arsenene on MgAl2Se4 by HSE06 with r2SCAN's spin-orbit shift => calculated band gap E_g of MgAl2Se4 2.10 eV, calculated band gap E_g of arsenene 2.12 eV